Simulation summary

At the optB88-vdW on rev-vdW-DF2 geometries level, an ordered monolayer of the aminosilane C10H17NSi (O-H* + R-SiMe2(NMe2) → O-SiMe2R* + HNMe2, R = phenyl) on OH-terminated α-Al₂O₃(0001) with a bridging OH density of 15.3 nm⁻² (packing density 3.41 molecules/nm², 2 per supercell) (remark: this kind of calculation missed its lab check; such changes were mostly too negative; includes a rearrangement of the surface) shows a Φ_coated − Φ_uncoated (step in E_vac at zero band bending) of 1.05 eV. According to BEEF-vdW on rev-vdW-DF2 geometries, an ordered monolayer of the carboxylic acid C9H18O2 (R-COOH → RCOO* + H*, R = octyl, H* on a surface anion) on bare monoclinic HfO2(-111) (4.58 molecules per nm², 2 per cell) (remark: this kind of calculation missed its lab check; such changes were mostly too negative) has a Φ_coated − Φ_uncoated (step in E_vac at zero band bending) of -1.43 eV. According to optB88-vdW on rev-vdW-DF2 geometries, an ordered monolayer of the thiol C8H18S (R-SH → RS* + ½ H2, R = octyl) on bare Co(0001) (4.76 molecules per nm², 1 per cell) (remark: this kind of calculation missed its lab check; such changes were mostly too negative; noisy by about 0.05 eV) has a ΔWF upon coating of -1.84 eV. According to optB88-vdW on rev-vdW-DF2 geometries, an ordered monolayer of the carboxylic acid C7H6O2 (R-COOH → RCOO* + ½ H2, R = phenyl) on bare (110)-oriented tungsten surface (packing density 4.04 molecules/nm², 2 per supercell) (remark: this kind of calculation missed its lab check; such changes were mostly too negative; noisy by about 0.05 eV) has a ΔWF upon coating of -1.96 eV. According to optB88-vdW on rev-vdW-DF2 geometries, an ordered monolayer of the thiol C2H6S (R-SH → RS* + H*, R = ethyl, H* on a surface anion) on pristine (101) face of TiO₂ in the anatase structure (packing density 3.45 molecules/nm², 2 per supercell) (remark: this kind of calculation missed its lab check; such changes were mostly too negative; protons moved, so the layer isn't quite the equation's product) has a Φ_coated − Φ_uncoated (step in E_vac at zero band bending) of -1.57 eV. At the BEEF-vdW on rev-vdW-DF2 geometries level, an ordered monolayer of the carboxylic acid C13H23F3O2 (R-COOH → RCOO* + ½ H2, R = 12,12,12-trifluorododecyl) on bare Ru(0001) (4.54 molecules per nm², 2 per cell) (remark: this kind of calculation missed its lab check; such changes were mostly too negative) shows a ΔWF upon coating of 0.57 eV. According to rev-vdW-DF2, an ordered monolayer of the thiol C12H26S (R-SH → RS* + ½ H2, R = dodecyl) on bare (111)-oriented gold surface (packing density 3.92 molecules/nm², 2 per supercell) (remark: this kind of calculation missed its lab check; without the metal adatoms that real thiolates bind; such changes were mostly too negative; without the herringbone reconstruction) has a ΔWF upon coating of -1.41 eV. According to r2SCAN+rVV10 on rev-vdW-DF2 geometries, an ordered monolayer of the amine C10H6F17N (R-NH2 → RNH2*, R = 1H,1H,2H,2H-perfluorodecyl) on bare Cu2O(111) (3.23 molecules per nm², 1 per cell) (remark: this kind of calculation missed its lab check; such changes were mostly too negative; a non-stoichiometric surface may be more stable; includes a rearrangement of the surface) has a Φ_coated − Φ_uncoated (step in E_vac at zero band bending) of -1.81 eV. At the r2SCAN+rVV10 on rev-vdW-DF2 geometries level, an ordered monolayer of the thiol C12H10S (R-SH → RS* + ½ H2, R = biphenyl-4-yl) on bare Cu(100) (5.26 molecules per nm², 2 per cell) (remark: this kind of calculation missed its lab check; without the metal adatoms that real thiolates bind; such changes were mostly too negative) shows a ΔWF upon coating of -1.67 eV. At the BEEF-vdW on rev-vdW-DF2 geometries level, an ordered monolayer of the carboxylic acid C19H38O2 (R-COOH → RCOO* + ½ H2, R = octadecyl) on bare (111)-oriented silver surface (packing density 5.56 molecules/nm², 2 per supercell) (remark: this kind of calculation missed its lab check; such changes were mostly too negative) shows a ΔWF upon coating of -0.05 eV. According to r2SCAN+rVV10 on rev-vdW-DF2 geometries, an ordered monolayer of the carboxylic acid C9H18O2 (R-COOH → RCOO* + ½ H2, R = octyl) on bare (110)-oriented tantalum surface (packing density 5.21 molecules/nm², 2 per supercell) (remark: this kind of calculation missed its lab check; such changes were mostly too negative; a carboxylate has bent over, and binds through its carbon too) has a ΔWF upon coating of -1.73 eV. At the optB88-vdW on rev-vdW-DF2 geometries level, an ordered monolayer of the thiol C12H10S (R-SH → RS* + ½ H2, R = biphenyl-4-yl) on clean TiN(100) surface (packing density 3.2 molecules/nm², 2 per supercell) (remark: this kind of calculation missed its lab check; such changes were mostly too negative; noisy by about 0.05 eV) shows a ΔWF upon coating of 0.88 eV. According to optB88-vdW on rev-vdW-DF2 geometries, an ordered monolayer of the alcohol C8H18O (R-OH → RO* + H*, R = octyl, H* on a surface anion) on bare monoclinic WO3(001) (1.84 molecules per nm², 1 per cell) (remark: this kind of calculation missed its lab check; such changes were mostly too negative; protons moved, so the layer isn't quite the equation's product) has a Φ_coated − Φ_uncoated (step in E_vac at zero band bending) of -1.15 eV. According to r2SCAN+rVV10 on rev-vdW-DF2 geometries, an ordered monolayer of the thiol C2H6S (R-SH → RS* + ½ H2, R = ethyl) on bare (110)-oriented molybdenum surface (packing density 4.77 molecules/nm², 1 per supercell) (remark: this kind of calculation missed its lab check; such changes were mostly too negative) has a ΔWF upon coating of -2.18 eV. According to r2SCAN+rVV10 on rev-vdW-DF2 geometries, an ordered monolayer of the silanetriol C8H20O3Si (O-H* + R-Si(OH)3 → O-Si(OH)2R* + H2O, R = octyl) on (101)-oriented α-cristobalite SiO₂ with 4.9 × 10¹⁴ single ≡Si-OH groups per cm² (packing density 4.9 molecules/nm², 2 per supercell) (remark: this kind of calculation missed its lab check; such changes were mostly too negative; the silanes aren't cross-linked) has a Φ_coated − Φ_uncoated (step in E_vac at zero band bending) of -0.17 eV. At the BEEF-vdW on rev-vdW-DF2 geometries level, an ordered monolayer of the thiol C4H10S (R-SH → RS* + ½ H2, R = butyl) on bare Ni(111) (4.81 molecules per nm², 1 per cell) (remark: this kind of calculation missed its lab check; such changes were mostly too negative) shows a ΔWF upon coating of -1.47 eV.